First-principles data

| Crystal | System | Functional | Remark | O 1s binding energy shift in the initial-state approximation, relative to the O mean in the pristine film [eV] | Change in the atom's initial-state O 1s binding energy on introducing the defect [eV] |
|---|---|---|---|---|---|
| low-density non-crystalline InGaZnO4 (mass density 5.53 g/cm³) | O atom (bonded to 2 In and 2 Zn; 2.70 Å from the defect) at an O vacancy (charge +2; the missing O was bonded to 2 Ga and 3 Zn; nearest metals Zn at 2.1 Å, Ga at 2.2 Å, Zn at 2.4 Å, Zn at 2.4 Å and Ga at 2.8 Å) | r2SCAN meta-GGA | not checked against measurements; a learned potential made the glass; includes a lasting rearrangement of the glass; without the cell's charged background, about 0.2 eV higher per unit of positive charge; with the core hole its sign may differ | 0.42 | 0.24 |